## 4H-SiC [P63mc], +0.8% uniaxial strain along [1-100]
GW (G0W0@PBE) results
calculated band gap: 3.03 eV
observed: unstrained SiC (4H, P63mc): band gap = 3.23 eV (300 K)

## Y2FeAlO6 [Fm-3m], at 20 GPa
GGA-PBE results
density of states within about 0.2 eV of the Fermi level: 0.348 states/eV per atom
spin polarisation near the Fermi level: -99.98 %
largest spin moment on one atom: 0.791 μB